Compound & Symmetry & Theory & Imaginary part of the interband dielectric function at 3 eV & Imaginary part of the interband dielectric function at 5 eV \\
\hline
Sc₄RuRh₃ & Pmmm & r2SCAN & 8.8 & 15 \\
BaYS₂ & R3̄m & r2SCAN+rVV10 & 0.31 & 3.6 \\
CoIrGa₂ & Fm3̄m & r2SCAN & 11 & 6.9 \\
ZrAgSn & Pnma & r2SCAN & 16 & 10 \\